Relaxed structures from a DFT study of interstitial H in amorphous In-Ga-Zn oxide (In:Ga:Zn = 3:1:2)

They can include metastable forms and reference structures, such as a clean host or a free molecule. Learned potentials proposed many of the starting structures, and made any amorphous part.

A periodic cell (Ga12HIn36O96Zn24, charge +1), relaxed in r2SCAN:
169
Lattice="12.8884 0 0 0 12.8884 0 0 0 12.8884" pbc="T T T"
In 10.435 2.089 0.039
In 0.456 12.329 0.033
O 9.14 0.251 0.11
In 9.184 5.345 0.062
O 3.355 5.756 0.088
O 9.774 10.36 0.142
Zn 3.518 1.267 0.156
O 10.606 7.045 0.429
O 12.764 9.917 0.453
O 4.435 2.94 0.572
In 6.585 2.987 0.606
O 8.618 2.637 1.12
O 4.813 10.399 1.143
O 1.941 1.04 1.173
O 0.475 7.221 1.227
O 7.98 7.52 1.389
In 6.389 9.019 1.44
Zn 11.195 10.744 1.376
Ga 5.606 12.217 1.408
In 0.358 2.443 1.482
O 0.316 4.561 1.508
O 7.42 11.618 1.524
Zn 6.513 5.967 1.63
O 5.052 7.353 1.601
Ga 8.283 0.851 1.672
In 1.462 9.04 1.678
O 12.343 12.37 1.856
O 6.466 1.125 1.993
O 9.792 5.15 2.068
In 11.737 6.097 2.092
O 2.209 10.934 2.138
O 11.214 2.21 2.16
Zn 4.256 3.687 2.441
O 6.207 4.138 2.424
Zn 2.856 1.05 2.926
O 3.113 5.145 2.933
O 4.549 12.42 2.937
O 10.359 10.857 3.104
O 9.151 0.397 3.19
Zn 11.078 0.391 3.192
In 8.897 6.851 3.249
In 4.003 10.363 3.219
O 2.862 8.438 3.337
O 1.206 2.54 3.401
O 6.228 9.783 3.382
In 8.304 10.941 3.401
In 10.3 3.607 3.525
O 0.105 9.66 3.507
In 0.739 11.704 3.467
In 4.234 6.726 3.609
O 10.914 7.375 3.592
In 1.252 4.638 3.733
O 6.772 6.551 3.656
O 4.144 2.261 3.827
O 11.985 4.822 3.937
In 5.685 0.812 4.066
O 8.749 8.923 4.213
O 2.186 0.042 4.415
In 6.853 4.269 4.44
O 8.857 4.905 4.503
In 10.943 9.42 4.497
O 12.372 0.173 4.684
O 1.086 6.502 4.82
O 7.388 12.238 4.789
Zn 8.502 1.034 4.931
In 6.772 8.411 4.895
In 1.301 8.663 4.915
O 4.984 4.805 5.142
Zn 11.92 6.415 5.14
O 9.993 2.202 5.166
In 0.918 1.796 5.32
O 3.895 10.436 5.302
O 6.785 2.12 5.351
Zn 3.755 3.335 5.525
O 4.845 7.536 5.463
O 1.925 3.932 5.709
O 12.138 8.326 5.906
O 1.152 10.646 6.082
O 10.759 10.83 6.188
In 2.939 12.027 6.194
O 5.234 12.835 6.249
Zn 8.806 5.685 6.335
O 7.485 7.133 6.433
Ga 6.642 11.587 6.394
Zn 4.071 8.971 6.517
O 6.632 9.786 6.525
O 12.461 2.889 6.644
In 2.034 5.951 6.642
In 12.478 12.063 6.619
O 10.655 6.072 6.694
Ga 10.748 2.243 6.846
O 7.28 4.502 6.808
In 5.66 5.931 6.832
O 2.189 8.131 6.789
O 1.455 0.588 6.945
Ga 5.742 1.627 6.96
O 4.049 2.246 7.144
Zn 9.645 11.831 7.336
Zn 10.973 8.079 7.384
H 10.966 5.598 7.485
O 11.034 0.548 7.59
O 3.785 5.674 7.708
O 7.795 12.252 7.667
In 0.946 9.433 7.886
O 9.668 3.196 7.99
O 0.53 5.488 8.016
Ga 0.39 3.653 8.114
In 7.312 8.445 8.083
Ga 7.873 3.555 8.24
O 3.225 11.895 8.33
O 9.41 8.155 8.448
O 4.547 9.042 8.388
O 6.612 2.201 8.509
In 2.751 1.183 8.602
O 12.768 11.171 8.575
O 6.203 6.706 8.865
O 12.308 8.398 8.876
O 2 3.212 9.03
Zn 4.337 7.292 9.201
Ga 3.727 10.412 9.292
O 9.951 11.59 9.336
Zn 3.18 4.758 9.355
O 12.18 3.116 9.532
Zn 12.725 6.505 9.508
Zn 7.974 11.394 9.456
O 10.883 5.804 9.585
In 11.432 0.361 9.726
O 7.337 9.637 9.692
O 2.024 9.694 9.739
O 0.899 0.729 9.793
O 8.078 4.381 9.859
In 11.34 10.171 9.89
In 10.236 3.811 10.031
Ga 9.81 7.213 9.965
O 4.356 1.159 10.094
Ga 5.623 2.496 10.129
O 2.918 6.536 10.158
Zn 1.175 11.659 10.155
O 4.916 4.208 10.42
O 10.036 1.652 10.694
In 6.658 5.764 10.759
O 4.661 10.691 10.846
In 0.752 2.481 10.884
Zn 2.072 8.093 10.892
O 10.622 8.584 11.036
Zn 6.061 9.293 11.037
Zn 5.368 12.558 10.986
O 12.155 11.773 11.132
Zn 8.289 1.038 11.219
O 7.382 12.185 11.16
O 8.552 6.813 11.281
O 0.479 6.891 11.33
O 6.745 2.13 11.533
O 5.445 7.486 11.53
O 2.118 11.838 11.867
O 1.852 3.702 12.045
O 10.5 4.032 12.107
Zn 3.8 4.135 12.062
O 12.513 1.579 12.529
In 12.159 8.142 12.478
O 7.282 9.668 12.538
In 9.035 8.446 12.641
Zn 3.499 10.733 12.593
O 2.799 8.682 12.701
Ga 8.271 11.384 12.694
O 7.064 5.027 12.794
Ga 4.135 7.366 12.829
O 4.783 12.807 12.794
In 1.32 5.6 12.878

A periodic cell (Ga12HIn36O96Zn24, charge +1), relaxed in HSE06:
169
Lattice="12.8884 0 0 0 12.8884 0 0 0 12.8884" pbc="T T T"
In 10.44 2.095 0.039
In 0.442 12.367 0.028
O 9.143 0.246 0.119
In 9.189 5.341 0.063
O 3.339 5.767 0.109
O 9.762 10.348 0.129
Zn 3.534 1.282 0.187
O 10.593 7.036 0.423
O 12.739 9.882 0.455
O 4.449 2.956 0.576
In 6.592 2.999 0.596
O 8.613 2.629 1.083
O 1.945 1.08 1.197
O 0.467 7.213 1.225
O 4.809 10.4 1.154
O 7.978 7.541 1.387
In 6.38 9.021 1.437
Zn 11.182 10.736 1.366
Ga 5.61 12.215 1.416
In 0.353 2.455 1.508
O 0.324 4.558 1.499
O 7.417 11.607 1.528
Zn 6.524 5.975 1.643
O 5.047 7.354 1.621
Ga 8.285 0.86 1.669
In 1.435 9.047 1.672
O 12.344 12.364 1.845
O 6.472 1.12 1.994
O 9.805 5.144 2.065
In 11.742 6.085 2.083
O 2.197 10.925 2.138
O 11.212 2.222 2.161
O 6.223 4.137 2.42
Zn 4.281 3.693 2.463
O 4.563 12.418 2.947
Zn 2.849 1.053 2.955
O 3.116 5.137 2.975
O 10.337 10.858 3.094
O 9.154 0.426 3.185
Zn 11.078 0.39 3.193
In 8.917 6.856 3.223
In 3.987 10.376 3.211
O 2.814 8.46 3.33
O 1.175 2.546 3.437
O 6.221 9.76 3.374
In 8.291 10.928 3.398
In 10.323 3.61 3.542
O 0.096 9.682 3.52
In 0.732 11.707 3.451
In 4.148 6.782 3.573
O 10.912 7.379 3.561
O 6.847 6.537 3.653
O 4.148 2.252 3.83
In 1.255 4.634 3.765
O 11.996 4.832 3.925
In 5.691 0.811 4.066
O 8.749 8.929 4.209
O 2.17 0.02 4.417
In 6.87 4.287 4.424
O 8.873 4.872 4.501
In 10.928 9.433 4.484
O 12.375 0.154 4.689
O 1.089 6.508 4.827
O 7.401 12.226 4.778
Zn 8.504 1.052 4.918
In 6.777 8.389 4.874
In 1.263 8.671 4.926
Zn 11.909 6.427 5.123
O 10.02 2.197 5.178
O 5.027 4.765 5.171
In 0.898 1.773 5.331
O 6.791 2.107 5.346
O 3.86 10.434 5.282
O 4.838 7.517 5.407
Zn 3.761 3.33 5.538
O 1.936 3.95 5.722
O 12.105 8.328 5.873
O 1.144 10.636 6.115
O 10.768 10.83 6.182
In 2.925 12.014 6.195
O 5.258 12.823 6.242
Zn 8.802 5.687 6.318
O 7.462 7.127 6.427
Ga 6.659 11.571 6.379
Zn 4.067 8.954 6.478
O 6.625 9.768 6.5
In 2.032 5.961 6.644
In 12.477 12.045 6.625
O 12.474 2.877 6.663
O 10.649 6.081 6.687
O 7.301 4.507 6.828
In 5.67 5.914 6.823
O 2.167 8.134 6.78
O 1.463 0.581 6.941
Ga 10.758 2.234 6.862
Ga 5.753 1.612 6.955
O 4.057 2.215 7.138
Zn 10.972 8.088 7.381
Zn 9.661 11.815 7.352
H 10.953 5.614 7.479
O 11.052 0.54 7.607
O 3.79 5.701 7.695
O 7.806 12.214 7.66
In 0.963 9.44 7.909
O 9.674 3.169 8.014
O 0.556 5.489 8.029
Ga 0.405 3.659 8.121
In 7.307 8.44 8.066
Ga 7.882 3.553 8.251
O 3.222 11.897 8.322
O 9.395 8.146 8.441
O 4.516 9.048 8.357
O 6.612 2.208 8.502
In 2.757 1.185 8.597
O 12.767 11.168 8.589
O 6.204 6.707 8.864
O 12.309 8.409 8.861
O 2.013 3.206 9.017
Zn 4.329 7.29 9.155
Zn 3.188 4.766 9.349
Ga 3.729 10.415 9.281
O 9.961 11.568 9.347
O 12.197 3.162 9.549
Zn 12.712 6.507 9.508
Zn 7.978 11.376 9.461
O 10.872 5.812 9.583
In 11.418 0.343 9.733
O 7.303 9.63 9.663
O 2.03 9.699 9.743
O 0.9 0.747 9.8
O 8.086 4.383 9.865
In 11.358 10.172 9.905
In 10.244 3.815 10.033
Ga 9.805 7.223 9.961
O 4.367 1.157 10.078
Ga 5.625 2.496 10.125
O 2.94 6.544 10.164
Zn 1.175 11.676 10.164
O 4.921 4.206 10.425
O 10.054 1.645 10.706
In 6.668 5.773 10.757
O 4.652 10.691 10.839
In 0.748 2.491 10.883
Zn 2.082 8.092 10.902
O 10.633 8.585 11.029
Zn 6.059 9.289 11.038
Zn 5.365 12.559 11
O 12.152 11.784 11.138
Zn 8.293 1.038 11.241
O 7.391 12.18 11.163
O 8.555 6.823 11.28
O 0.478 6.897 11.334
O 6.742 2.131 11.531
O 5.462 7.479 11.563
O 2.092 11.84 11.892
O 1.852 3.736 11.997
O 10.483 4.027 12.102
Zn 3.802 4.154 12.073
O 12.523 1.6 12.546
In 12.145 8.119 12.481
O 7.276 9.665 12.543
In 9.025 8.442 12.638
Zn 3.492 10.736 12.595
O 2.802 8.679 12.713
Ga 8.267 11.381 12.701
O 7.082 5.035 12.794
Ga 4.135 7.364 12.835
O 4.774 12.802 12.809
In 1.315 5.599 12.871

A periodic cell (Ga12In36O96Zn24), relaxed in r2SCAN:
168
Lattice="12.8884 0 0 0 12.8884 0 0 0 12.8884" pbc="T T T"
In 1.347 5.621 0.011
In 0.437 12.312 0.039
O 9.136 0.281 0.148
In 10.447 2.092 0.081
In 9.219 5.387 0.086
Zn 3.553 1.303 0.192
O 3.382 5.764 0.155
O 9.779 10.4 0.247
O 10.645 7.081 0.469
O 12.79 9.941 0.489
O 4.464 2.97 0.609
In 6.62 3.018 0.661
O 1.974 1.067 1.198
O 8.643 2.652 1.213
O 4.829 10.417 1.18
O 0.505 7.242 1.263
Ga 5.617 12.235 1.447
In 0.38 2.453 1.509
O 0.344 4.574 1.515
O 8.01 7.559 1.458
In 6.406 9.039 1.476
Zn 11.235 10.726 1.461
O 5.074 7.374 1.634
O 7.433 11.644 1.573
Ga 8.293 0.861 1.726
Zn 6.55 5.996 1.676
In 1.491 9.059 1.71
O 12.38 12.375 1.895
O 6.475 1.147 2.031
O 9.814 5.192 2.09
In 11.767 6.127 2.131
O 11.238 2.207 2.182
O 2.244 10.943 2.192
Zn 4.274 3.719 2.477
O 6.221 4.168 2.472
Zn 2.877 1.08 2.954
O 3.14 5.176 2.997
O 4.57 12.437 2.978
O 9.178 0.401 3.233
Zn 11.105 0.39 3.224
O 10.394 10.858 3.173
In 8.933 6.868 3.321
In 4.031 10.375 3.27
O 1.24 2.563 3.425
O 2.885 8.443 3.385
O 6.254 9.795 3.422
In 8.341 10.955 3.448
In 10.291 3.609 3.52
O 0.114 9.673 3.514
In 0.773 11.712 3.523
In 4.293 6.746 3.649
O 6.781 6.581 3.699
O 10.963 7.402 3.653
In 1.265 4.659 3.753
O 4.17 2.288 3.86
O 11.998 4.796 3.907
In 5.701 0.83 4.11
O 8.777 8.936 4.266
O 2.219 0.076 4.445
In 6.876 4.283 4.493
O 8.864 4.902 4.506
In 10.962 9.434 4.61
O 12.41 0.222 4.701
O 7.402 12.257 4.822
O 1.021 6.495 4.869
In 1.276 8.642 4.915
Zn 8.532 1.043 4.979
In 6.802 8.436 4.951
O 10.01 2.227 5.205
O 5.012 4.826 5.199
Zn 11.867 6.33 5.2
In 0.945 1.831 5.351
O 6.808 2.137 5.393
O 3.973 10.48 5.351
O 4.874 7.56 5.509
Zn 3.783 3.354 5.562
O 1.954 3.961 5.733
O 12.227 8.483 6.056
O 1.179 10.707 6.058
O 10.727 10.98 6.146
In 2.954 12.048 6.225
O 5.252 12.867 6.28
Zn 8.911 5.699 6.38
Ga 6.651 11.61 6.428
O 7.518 7.147 6.479
Zn 4.061 8.988 6.541
O 6.702 9.815 6.574
In 12.486 12.11 6.632
O 12.492 2.925 6.681
In 2.062 5.974 6.66
O 10.697 6.078 6.662
O 7.332 4.534 6.835
O 2.204 8.15 6.784
Ga 10.77 2.299 6.885
In 5.706 5.957 6.88
O 1.476 0.621 6.976
Ga 5.77 1.649 7.004
O 4.074 2.268 7.181
Zn 9.638 11.916 7.356
Zn 11.034 7.768 7.469
O 11.064 0.596 7.628
O 7.783 12.323 7.7
O 3.813 5.718 7.75
In 0.845 9.406 7.815
O 9.666 3.151 8.074
O 0.675 5.506 8.139
In 7.387 8.456 8.124
Ga 0.403 3.691 8.157
Ga 7.893 3.594 8.282
O 4.547 9.065 8.407
O 3.261 11.932 8.357
In 2.769 1.197 8.637
O 6.622 2.244 8.555
O 9.467 8.209 8.551
O 12.742 11.16 8.557
O 6.236 6.737 8.914
O 12.309 8.369 8.947
O 2.023 3.21 9.068
Zn 4.359 7.316 9.21
Ga 3.707 10.422 9.306
O 9.937 11.62 9.347
Zn 3.163 4.795 9.389
Zn 7.963 11.436 9.476
O 12.206 3.154 9.578
Zn 12.725 6.484 9.563
O 1.996 9.701 9.699
O 7.319 9.685 9.706
In 11.435 0.365 9.756
O 0.907 0.72 9.824
O 10.918 5.841 9.846
In 11.297 10.15 9.838
O 8.098 4.425 9.901
O 4.376 1.182 10.142
In 10.26 3.84 10.067
Ga 9.824 7.251 10.062
Ga 5.641 2.523 10.177
O 2.997 6.558 10.248
Zn 1.153 11.628 10.162
O 4.935 4.235 10.457
O 10.057 1.66 10.74
In 6.673 5.795 10.809
In 0.775 2.479 10.912
Zn 2.087 8.13 10.884
O 4.65 10.699 10.866
Zn 5.367 12.561 11.014
O 10.625 8.647 11.115
Zn 6.074 9.316 11.068
O 12.149 11.749 11.127
Zn 8.301 1.063 11.248
O 7.388 12.211 11.198
O 0.527 6.922 11.37
O 8.547 6.862 11.364
O 6.771 2.166 11.581
O 5.487 7.515 11.597
O 2.104 11.813 11.886
O 1.879 3.724 12.051
Zn 3.825 4.162 12.093
O 10.493 4.022 12.158
In 12.193 8.17 12.497
O 12.532 1.576 12.556
O 7.3 9.699 12.572
Zn 3.509 10.75 12.627
In 9.066 8.487 12.723
O 2.816 8.698 12.723
Ga 8.282 11.411 12.739
O 7.093 5.049 12.845
O 4.788 12.814 12.828
Ga 4.148 7.379 12.858

A periodic cell (Ga12HIn36O96Zn24, charge +1), relaxed in r2SCAN:
169
Lattice="12.8884 0 0 0 12.8884 0 0 0 12.8884" pbc="T T T"
Ga 4.15 7.36 0.008
Zn 3.543 1.222 0.091
O 3.34 5.764 0.105
In 0.543 12.312 0.092
O 9.19 0.222 0.155
In 9.199 5.211 0.157
O 9.793 10.286 0.167
O 10.576 6.948 0.344
O 12.695 9.88 0.4
O 4.444 2.891 0.515
In 6.585 3 0.563
O 8.649 2.683 0.971
O 0.49 7.224 1.129
O 4.831 10.401 1.125
O 1.998 1.029 1.176
In 0.435 2.443 1.429
O 7.978 7.528 1.443
In 6.37 8.983 1.423
Zn 11.164 10.788 1.387
Ga 5.652 12.227 1.383
O 0.288 4.551 1.458
O 7.449 11.622 1.55
In 1.409 9.093 1.59
Ga 8.325 0.932 1.666
Zn 6.528 5.988 1.724
O 5.016 7.329 1.713
O 6.49 1.147 1.941
O 12.328 12.351 1.858
In 11.775 6.113 2.016
O 2.155 11.018 2.019
O 11.297 2.125 2.063
O 9.844 5.156 2.194
Zn 4.255 3.608 2.386
O 6.152 4.144 2.375
O 3.066 5.01 2.817
Zn 2.933 0.974 2.91
O 4.576 12.433 2.904
In 3.965 10.398 3.146
O 2.74 8.587 3.212
O 10.312 11.036 3.178
Zn 11.001 0.286 3.326
O 9.105 0.685 3.264
In 9.025 6.938 3.334
O 11.018 7.597 3.292
O 1.123 2.503 3.417
In 10.545 3.488 3.424
O 6.214 9.763 3.352
In 8.227 10.924 3.444
In 0.754 11.727 3.447
O 0.087 9.719 3.54
In 3.757 6.764 3.585
In 1.262 4.592 3.749
O 4.186 2.212 3.816
O 7.036 6.409 3.753
O 12.068 4.923 3.944
In 5.781 0.787 4.048
O 8.751 8.976 4.276
O 2.207 0.034 4.417
O 8.7 3.802 4.387
In 6.723 4.33 4.398
In 10.963 9.45 4.417
O 1.634 6.549 4.649
O 12.386 0.024 4.747
O 7.317 12.253 4.735
In 6.676 8.355 4.814
Zn 8.566 1.652 4.876
H 9.097 4.602 4.926
In 1.256 8.665 4.939
Zn 11.543 6.439 5.047
O 10.438 2.03 5.128
O 4.919 4.719 5.242
O 9.693 5.942 5.247
O 3.774 10.388 5.224
In 0.907 1.738 5.329
O 4.725 7.49 5.286
O 6.738 2.116 5.436
Zn 3.712 3.23 5.5
O 1.915 3.905 5.71
O 12.073 8.11 5.821
O 1.136 10.575 6.15
In 2.98 12.008 6.196
O 5.203 12.803 6.295
Zn 4.073 8.93 6.433
O 6.466 9.824 6.433
O 10.817 10.523 6.437
Ga 6.661 11.612 6.352
O 7.139 7.271 6.506
In 2.066 5.939 6.614
O 12.559 2.824 6.728
In 12.554 12.014 6.702
O 7.425 4.686 6.827
Zn 8.76 6.269 6.841
O 2.184 8.121 6.822
O 1.484 0.526 6.95
Ga 10.851 2.182 6.893
In 5.614 5.858 6.867
Ga 5.705 1.6 6.979
O 4.009 2.212 7.158
Zn 10.91 8.66 7.322
Zn 9.699 11.792 7.403
O 11.087 0.455 7.62
O 7.833 12.12 7.681
O 3.762 5.697 7.764
O 9.682 3.065 7.991
O 0.559 5.517 7.988
In 1.027 9.423 7.976
Ga 0.418 3.695 8.148
O 9.324 7.757 8.123
In 6.985 8.569 8.094
Ga 7.915 3.577 8.175
O 4.623 8.993 8.343
O 3.206 11.832 8.346
O 6.61 2.254 8.468
In 2.759 1.172 8.604
O 12.857 11.176 8.671
O 12.237 8.487 8.82
O 6.16 6.682 8.938
O 2.02 3.217 9.062
Zn 4.294 7.248 9.197
Ga 3.792 10.37 9.279
Zn 3.191 4.74 9.401
Zn 12.623 6.555 9.396
O 10.007 11.564 9.395
O 12.193 3.132 9.546
Zn 8.037 11.345 9.503
O 10.855 5.8 9.591
In 11.486 0.366 9.762
O 0.926 0.746 9.78
O 8.103 4.354 9.832
O 7.513 9.531 9.753
O 2.122 9.628 9.779
Ga 9.733 7.192 9.861
In 10.24 3.819 10.023
In 11.429 10.216 10.034
O 4.401 1.135 10.056
Ga 5.654 2.498 10.105
Zn 1.258 11.698 10.163
O 2.964 6.49 10.252
O 4.937 4.193 10.44
O 10.069 1.629 10.706
In 6.683 5.756 10.783
O 4.76 10.668 10.801
In 0.776 2.496 10.877
Zn 2.092 8.047 10.944
O 10.547 8.568 10.945
Zn 5.439 12.56 10.959
Zn 6.131 9.258 11.066
Zn 8.324 1.025 11.244
O 8.525 6.814 11.222
O 0.452 6.9 11.241
O 12.205 11.816 11.201
O 7.442 12.158 11.18
O 6.758 2.09 11.509
O 5.504 7.5 11.656
O 2.18 11.854 11.855
O 1.871 3.684 12.073
O 10.559 4.012 12.107
Zn 3.815 4.157 12.077
In 12.098 8.092 12.412
O 12.591 1.545 12.496
Zn 3.562 10.725 12.548
In 9.003 8.37 12.623
O 7.307 9.675 12.565
O 2.828 8.695 12.71
Ga 8.317 11.363 12.741
O 7.093 5.039 12.816
In 1.307 5.594 12.817
O 4.817 12.767 12.757
In 10.512 2.044 12.881

A periodic cell (Ga12HIn36O96Zn24, charge +1), relaxed in HSE06:
169
Lattice="12.8884 0 0 0 12.8884 0 0 0 12.8884" pbc="T T T"
Zn 3.549 1.234 0.115
O 3.314 5.773 0.128
In 0.524 12.352 0.087
O 9.189 0.222 0.178
In 9.212 5.164 0.187
O 9.767 10.267 0.167
O 10.553 6.923 0.337
O 12.668 9.84 0.4
O 4.452 2.906 0.514
In 6.583 3.005 0.549
O 8.642 2.688 0.933
O 0.477 7.215 1.122
O 4.817 10.405 1.138
O 2.002 1.064 1.207
O 0.294 4.549 1.439
O 7.968 7.546 1.445
In 6.35 8.984 1.411
Zn 11.153 10.765 1.378
Ga 5.653 12.223 1.391
In 0.432 2.454 1.464
In 1.392 9.097 1.568
O 7.439 11.608 1.553
Ga 8.331 0.955 1.675
Zn 6.529 6.005 1.707
O 5.004 7.335 1.693
O 12.321 12.336 1.848
O 6.499 1.145 1.944
In 11.78 6.102 2.013
O 2.138 11.011 2.029
O 11.296 2.148 2.055
O 9.86 5.146 2.205
Zn 4.263 3.607 2.397
O 6.157 4.153 2.355
Zn 2.955 0.945 2.931
O 3.082 5.004 2.881
O 4.588 12.429 2.916
In 3.945 10.402 3.142
O 2.699 8.603 3.195
O 10.277 11.032 3.169
Zn 10.98 0.246 3.325
O 9.119 0.76 3.27
In 9.029 6.946 3.318
O 11.012 7.601 3.265
O 6.209 9.729 3.342
In 10.564 3.486 3.445
In 8.195 10.875 3.434
In 0.739 11.723 3.439
O 1.081 2.526 3.459
In 3.715 6.807 3.542
O 0.065 9.736 3.557
O 7.053 6.405 3.734
O 4.199 2.2 3.819
In 1.271 4.596 3.793
O 12.077 4.93 3.931
In 5.802 0.781 4.05
O 8.746 8.961 4.27
O 2.182 0.018 4.417
O 8.701 3.824 4.382
In 6.733 4.35 4.358
In 10.947 9.453 4.403
O 12.374 0.01 4.75
O 1.617 6.564 4.656
O 7.313 12.222 4.703
In 6.658 8.322 4.803
Zn 8.585 1.702 4.892
H 9.094 4.632 4.907
In 1.221 8.667 4.941
Zn 11.524 6.446 5.023
O 10.451 2.081 5.164
O 9.679 5.959 5.229
O 4.707 7.483 5.226
O 3.76 10.392 5.21
In 0.883 1.708 5.331
O 5.003 4.655 5.322
O 6.752 2.09 5.439
Zn 3.722 3.223 5.512
O 1.942 3.939 5.73
O 12.052 8.119 5.795
O 1.131 10.57 6.164
In 2.978 12.002 6.192
Ga 6.672 11.596 6.329
O 5.222 12.789 6.289
Zn 4.06 8.907 6.398
O 6.474 9.808 6.405
O 10.824 10.532 6.42
O 7.106 7.253 6.503
In 2.087 5.96 6.612
O 12.587 2.816 6.746
In 12.556 12.001 6.704
Zn 8.761 6.281 6.839
O 2.167 8.132 6.809
O 1.489 0.516 6.941
Ga 10.877 2.189 6.925
O 7.484 4.69 6.897
In 5.658 5.796 6.925
Ga 5.719 1.584 6.978
O 4.017 2.172 7.153
Zn 10.914 8.675 7.31
Zn 9.711 11.795 7.399
O 11.109 0.453 7.63
O 7.842 12.097 7.661
O 3.778 5.718 7.762
O 9.705 3.035 8.041
O 0.592 5.528 7.99
In 1.033 9.432 7.979
Ga 0.45 3.709 8.148
O 9.328 7.772 8.11
In 6.958 8.568 8.07
Ga 7.943 3.557 8.222
O 4.612 8.995 8.32
O 3.212 11.835 8.332
O 6.608 2.258 8.47
In 2.762 1.17 8.598
O 12.855 11.175 8.675
O 12.244 8.499 8.805
O 6.168 6.677 8.949
O 2.039 3.209 9.05
Zn 4.3 7.249 9.189
Ga 3.796 10.373 9.264
Zn 3.196 4.749 9.4
Zn 12.613 6.555 9.385
O 10.018 11.546 9.389
Zn 8.042 11.34 9.497
O 12.222 3.195 9.559
O 10.841 5.817 9.59
O 7.473 9.539 9.714
In 11.473 0.338 9.765
O 0.921 0.758 9.781
Ga 9.729 7.216 9.849
O 2.127 9.635 9.766
O 8.123 4.334 9.877
O 4.404 1.132 10.048
In 10.266 3.833 10.039
In 11.44 10.21 10.033
Ga 5.648 2.494 10.107
Zn 1.252 11.71 10.171
O 2.977 6.5 10.262
O 4.945 4.191 10.447
O 10.099 1.614 10.728
In 6.707 5.761 10.784
O 4.748 10.671 10.793
In 0.772 2.5 10.871
Zn 2.083 8.051 10.938
O 10.562 8.573 10.942
Zn 5.439 12.56 10.975
Zn 6.13 9.255 11.059
O 0.445 6.906 11.242
O 8.507 6.862 11.189
O 12.201 11.811 11.201
O 7.456 12.155 11.182
Zn 8.332 1.029 11.271
O 6.749 2.081 11.511
O 5.497 7.492 11.653
O 2.151 11.857 11.879
O 1.872 3.718 12.014
O 10.566 3.999 12.114
Zn 3.812 4.177 12.083
In 12.075 8.062 12.417
O 12.614 1.558 12.515
Zn 3.553 10.729 12.544
In 8.987 8.357 12.623
O 7.293 9.668 12.566
O 2.82 8.697 12.708
Ga 8.307 11.357 12.748
O 7.123 5.044 12.812
In 1.294 5.593 12.801
O 4.809 12.765 12.773
In 10.528 2.038 12.886
Ga 4.136 7.357 12.877
